| crystal | system | functional | remark | energy relative to the bulk rutile (P42/mnm) phase [meV per cation] | energy of the crystal that it was cut from relative to the bulk rutile (P42/mnm) phase [meV per cation] |
|---|---|---|---|---|---|
| free-standing slab model of the anatase (I41/amd) TiO<sub>2</sub> (100) surface containing 4 cation layers | bare | PBEsol on r2SCAN+rVV10 geometries | not checked against measurements; these methods wrongly put other TiO2 phases below rutile | 291.1 | -63.4 |